{"compound": "(100) As2 In5 P1 Sb2 surface", "space_group": "#119", "system": "film 8.8 angstroms in thickness", "method": "TM", "electron affinity [eV]": 3.9}
{"compound": "(112̄0) F6 Pb1 Pd1 surface", "space_group": "#166", "system": "film 11.0 angstroms in thickness", "method": "r2SCAN+rVV10", "electron affinity [eV]": 7.2}
{"compound": "(001) Al3 La1 O6 surface", "space_group": "#15", "system": "film 10.9 angstroms in thickness", "method": "HSE06", "electron affinity [eV]": 1.8}
{"compound": "(100) K2NiF4-type dicalcium silicate surface", "system": "film 5.3 angstroms in thickness", "method": "PBEsol", "electron affinity [eV]": 1.8}